{"formula": "MgSnO2", "sg": "P4mm", "xc": "r²SCAN+rVV10", "electron band mass [m_e]": 0.52}
{"formula": "Mg₃STe₂", "sg": "P3m1, no. 156", "xc": "GLLB-SC", "electron band mass [m_e]": 0.27}
{"formula": "Al₂BiO₆Y", "sg": "R32, no. 155", "xc": "PBE", "electron band mass [m_e]": 0.39}
{"formula": "Mg₂PbSeTe₂", "sg": "Imm2, no. 44", "case": "uniaxial strain ε = -1% along [010]", "xc": "PBEsol", "remark": "doubtful", "electron band mass [m_e]": 0.52}